Computed values

O vacancy decorated with 2 H atoms close to the a-Al2O3/bixbyite-In2O3(001) interface, 7.3 Å past interface 1 into the bixbyite In2O3
functional: HISS
remark: one site in one model; a metastable level in HSE06; the passivant doesn't stay bonded at the defect; an unsure charge correction; the same calculation in HSE06 missed its lab check
+4/+3 thermodynamic transition level with respect to the VBM of bixbyite In2O3: 3.29 eV